Simulation summary

crystal & space group & case & method & result \\
\hline
half-Heusler ZrPtSn & - & +1.5% [001] uniaxial strain & BEEF-vdW & lowest optical phonon at the zone centre (negative if imaginary) 154.7 cm⁻¹ \\
Li2BaSrSb2 & P-3m1 & - & DFT-HSE06 & lowest optical phonon at the zone centre (negative if imaginary) 71.06 cm⁻¹ \\
HfMoN2 & Pmma & - & DFT-PBEsol & lowest optical phonon at the zone centre (negative if imaginary) 129.3 cm⁻¹; electron-phonon coupling constant λ 0.291; electrons' mean free path at 300 K 8.123 nm \\
CsCaP & P4/nmm & +1% biaxial strain in the (001) plane, other dimensions held & r2SCAN+D4 & lowest optical phonon at the zone centre (negative if imaginary) 48.54 cm⁻¹; mean electronic relative permittivity 5.249; long-wavelength refractive index (mean over directions) 2.291; birefringence (extraordinary less ordinary index) -0.056 \\
KYS2 & R-3m & ε_biax = +1% in the (11-20) plane & DFT-PBEsol & lowest optical phonon at the zone centre (negative if imaginary) 99.56 cm⁻¹; mean electronic relative permittivity 4.970; long-wavelength refractive index (mean over directions) 2.229 \\
MoPt2Zn & P4/mmm & lattice parameters set to MoRh2Zn values & vdW-DF-cx & lowest optical phonon at the zone centre (negative if imaginary) 109.5 cm⁻¹ \\
Ba2Sn3O8 & C2/m & +1.5% biaxial strain in the (001) plane, other dimensions held & DFT-PBEsol & lowest optical phonon at the zone centre (negative if imaginary) 94.09 cm⁻¹ \\
ordered Zr0.5Ti0.5O2 & C2 & ε_biax = +1.5% in the (001) plane & DFT-r2SCAN & lowest optical phonon at the zone centre (negative if imaginary) 134.1 cm⁻¹ \\
PbSnSSe & R3m & +1.6% [1-100] uniaxial strain & DFT-r2SCAN & lowest optical phonon at the zone centre (negative if imaginary) 28.96 cm⁻¹ \\
ordered Ga0.5Al0.5N & P4/mmm & pressure: 12 GPa & DFT-PBEsol & lowest optical phonon at the zone centre (negative if imaginary) 237.6 cm⁻¹ \\
Ti3AlC & Pm-3m & ε_biax = +2.4% in the (001) plane & DFT-PBEsol & lowest optical phonon at the zone centre (negative if imaginary) 212.7 cm⁻¹ \\
MgSnO2 & I4mm & - & DFT (LDA) & lowest optical phonon at the zone centre (negative if imaginary) 222.8 cm⁻¹ \\